{"formula": "tetragonal TiTaRu6", "sg": "P4/mmm, #123", "case": "C_i^0, 32-atom cell", "xc": "HSE06", "near-Fermi-level density of states (DOS, window half-width ≈ 0.4 eV) [states/eV per atom]": 0.732}
{"formula": "Ca5Si2Bi", "sg": "Fmmm", "case": "neutral Ca interstitial, 32-atom cell", "xc": "r2SCAN", "remark": "doubtful: the average over energy may be far from the value at the Fermi level itself, and can even change the other way", "near-Fermi-level density of states (DOS, window half-width ≈ 0.4 eV) [states/eV per atom]": 0.393}
{"formula": "cubic YAuAgAl", "sg": "F-43m, #216", "case": "Y_Au^0, 32-atom cell", "xc": "MGGAC", "near-Fermi-level density of states (DOS, window half-width ≈ 0.4 eV) [states/eV per atom]": 0.356}
{"formula": "tetragonal TaPd5Zn4", "sg": "P4/mmm, #123", "case": "Vac_Zn^0 (site 1 of 2), 40-atom cell", "xc": "r2SCAN+D3(BJ)", "near-Fermi-level density of states (DOS, window half-width ≈ 0.4 eV) [states/eV per atom]": 0.325}
{"formula": "L12 MnNi3", "case": "Pd_Ni, 1 in 24", "xc": "HSE06", "near-Fermi-level density of states (DOS, window half-width ≈ 0.4 eV) [states/eV per atom]": 0.305, "spin polarization P close to the Fermi level [%]": -23.24, "net μ_spin per cell [μ_B]": 46.09, "largest local magnetic moment (spin contribution) [μ_B]": 3.877}
{"formula": "tetragonal Cu2In3Ga", "sg": "P-4m2, #115", "xc": "r2SCAN+SOC", "near-Fermi-level density of states (DOS, window half-width ≈ 0.4 eV) [states/eV per atom]": 0.301}
{"formula": "rhombohedral Pt2AuSn4", "sg": "R-3m, #166", "case": "In_Sn (6-fold site), 1 in 16", "xc": "HSE06", "near-Fermi-level density of states (DOS, window half-width ≈ 0.4 eV) [states/eV per atom]": 0.286}
{"formula": "tetragonal HfGaS", "sg": "P4/nmm, #129", "case": "S_i^0, 48-atom cell", "xc": "N12", "near-Fermi-level density of states (DOS, window half-width ≈ 0.4 eV) [states/eV per atom]": 0.274}
{"formula": "6R-TaS2", "sg": "R3m", "case": "Ge substituting for S (site 3 of 4), 1 in 16", "xc": "r2SCAN+D3(BJ)+SOC", "near-Fermi-level density of states (DOS, window half-width ≈ 0.4 eV) [states/eV per atom]": 0.472}
{"formula": "PdBiS", "sg": "P213", "xc": "PBEsol", "near-Fermi-level density of states (DOS, window half-width ≈ 0.4 eV) [states/eV per atom]": 0.415}
{"formula": "cubic La3CdO4", "sg": "Pm-3m, #221", "xc": "r2SCAN", "near-Fermi-level density of states (DOS, window half-width ≈ 0.4 eV) [states/eV per atom]": 0.365}
{"formula": "tetragonal CoPt4Ni2Cu", "sg": "P4mm, #99", "xc": "optPBE-vdW", "near-Fermi-level density of states (DOS, window half-width ≈ 0.4 eV) [states/eV per atom]": 1.214, "spin polarization P close to the Fermi level [%]": -33.69, "largest local magnetic moment (spin contribution) [μ_B]": 1.869}
{"formula": "trigonal Ir5Co9", "sg": "P3m1, #156", "case": "Mn_Co (site 2 of 9), 11.1% Mn", "xc": "PBEsol", "near-Fermi-level density of states (DOS, window half-width ≈ 0.4 eV) [states/eV per atom]": 1.108, "spin polarization P close to the Fermi level [%]": -14.74, "net μ_spin per cell [μ_B]": 13.16, "largest local magnetic moment (spin contribution) [μ_B]": 1.718}
{"formula": "rhombohedral Hf3ZrC2N2", "sg": "R3m, #160", "case": "Si_C (next to 3 Hf and 3 Zr), 1 in 8", "xc": "r2SCAN+D3(BJ)", "near-Fermi-level density of states (DOS, window half-width ≈ 0.4 eV) [states/eV per atom]": 0.230}
{"formula": "tetragonal TaMnIrRh", "sg": "I-4m2, #119", "case": "Ir_Ta^0, 32-atom cell", "xc": "r2SCAN", "near-Fermi-level density of states (DOS, window half-width ≈ 0.4 eV) [states/eV per atom]": 0.631, "spin polarization P close to the Fermi level [%]": -14.01, "net μ_spin per cell [μ_B]": 0.763, "largest local magnetic moment (spin contribution) [μ_B]": 3.661}
{"formula": "FeNiB", "sg": "Pnma", "xc": "PBEsol", "near-Fermi-level density of states (DOS, window half-width ≈ 0.4 eV) [states/eV per atom]": 0.630, "spin polarization P close to the Fermi level [%]": -41.05, "Voigt–Reuss–Hill shear modulus [GPa]": 125.8, "Hill Young's modulus E_H [GPa]": 326.3, "largest local magnetic moment (spin contribution) [μ_B]": 2.183, "Poisson's ratio from the Hill-averaged bulk and shear moduli": 0.297}
{"formula": "PdPt3Ge2", "sg": "Pmc21", "case": "neutral Pt vacancy (site 3 of 3), 24-atom cell", "xc": "r2SCAN", "near-Fermi-level density of states (DOS, window half-width ≈ 0.4 eV) [states/eV per atom]": 0.214}
{"formula": "PtAgF4", "sg": "Fmmm", "xc": "PBEsol", "near-Fermi-level density of states (DOS, window half-width ≈ 0.4 eV) [states/eV per atom]": 1.017}
{"formula": "Ag6ZnGa5", "sg": "C2/m", "case": "neutral Ga-on-Ag antisite (site 2 of 2), 36-atom cell", "xc": "SOGGA", "near-Fermi-level density of states (DOS, window half-width ≈ 0.4 eV) [states/eV per atom]": 0.330}
{"formula": "Fe3Ni", "sg": "Pm-3n", "case": "Pt substituting for Ni, 25% Pt", "xc": "WC", "near-Fermi-level density of states (DOS, window half-width ≈ 0.4 eV) [states/eV per atom]": 0.900, "spin polarization P close to the Fermi level [%]": -54.65, "net μ_spin per cell [μ_B]": 34.52, "largest local magnetic moment (spin contribution) [μ_B]": 2.643}
{"formula": "tetragonal BaPtAuAs2", "sg": "P4/nmm, #129", "case": "N_i^0, 30-atom cell", "xc": "PBEsol", "near-Fermi-level density of states (DOS, window half-width ≈ 0.4 eV) [states/eV per atom]": 0.339}
{"formula": "monoclinic Sc4Ir2CuAgAl8", "sg": "Cm, #8", "xc": "r2SCAN", "near-Fermi-level density of states (DOS, window half-width ≈ 0.4 eV) [states/eV per atom]": 0.405, "enthalpy of mixing ΔH_mix from the Amm2 end members Sc2IrCuAl4 and Sc2IrAgAl4 [meV/atom]": -2.376}
{"formula": "tetragonal FeSi2", "case": "Sc_Fe, 1 in 8", "xc": "PBEsol+SOC", "near-Fermi-level density of states (DOS, window half-width ≈ 0.4 eV) [states/eV per atom]": 0.515, "net μ_spin per cell [μ_B]": 2.921, "largest local magnetic moment (spin contribution) [μ_B]": 0.473, "largest single-atom μ_orb (magnitude) [μ_B]": 0.007}
{"formula": "monoclinic Sc2Cu2Zn3", "sg": "C2/m, #12", "xc": "r2SCAN", "near-Fermi-level density of states (DOS, window half-width ≈ 0.4 eV) [states/eV per atom]": 0.554}